{"compound": "Tl2HSBr", "space_group": "P2_1/m", "system": "(100) surface, d_slab = 18.0 Å", "method": "DFT-LDA", "electron affinity [eV]": 3.3}
{"compound": "Cs4RhO4", "space_group": "I4/m", "system": "(100) surface, 17.2 Å film", "method": "SCAN+rVV10", "remark": "not the ground state", "electron affinity [eV]": 1.0}
{"compound": "scandium oxyiodide", "system": "S_O defect (site 2 of 2) in a sheet, 1 of 8 replaced", "method": "HISS", "remark": "doubtful", "electron affinity [eV]": 3.3}
{"compound": "vacancy-ordered double perovskite cesium hexabromohafnate", "space_group": "Fm-3m", "system": "(111) surface, d_slab = 12.4 Å", "method": "rMS-RPBEl", "electron affinity [eV]": 2.6}